{"compound": "surface reaction CH3C(CH3)NCHCH_ads → CH3CCH3_ads + CHCHN_ads on NiSi2(111), Si termination", "method": "rev-vdW-DF2", "N-C distance in the transition state (breaking bond) [Å]": 2.46, "magnitude of the transition state's imaginary frequency (rigid slab) [cm-1]": 122, "net Bader charge on the adsorbate in the transition state [e]": -2.15, "zero-point correction to the forward barrier [eV]": -0.10}
{"compound": "gas-phase reaction CH3CH(CH3)NCHCH3 → CH3CHCH2 + CH3CHNH", "method": "transition-state theory on ωB97M(2)//PBE0-D3(BJ) with Lindemann falloff", "remark": "the same calculation in ωB97M-V missed its lab check on main-group rates", "log10 of the rate constant in s⁻¹ (300 °C, in 100 Pa of N2)": -13.0}
{"compound": "process CF2Br2(g) + e⁻ → CFBr2(g) + F⁺(g) + 2e⁻", "method": "PBE0-D3(BJ)//ωB97X-D3(BJ)", "thermochemical threshold energy at 0 K [eV]": 22.12}
{"compound": "SiN(CH3)2 adsorbed on Si-terminated Mo5Si3(110)", "method": "rev-vdW-DF2", "remark": "this method missed its lab check", "formation energy (against CH4(g), NH3(g), SiH4(g) and H2(g)) [eV]": 0.49}